Compound & Space group & System & Functional & Calculated band gap [eV] \\
\hline
Mg2Cd3S3Se2 & R3m, #160 & (11-20) slab, 4.1 Å thick layer & PBEsol & 2.39 \\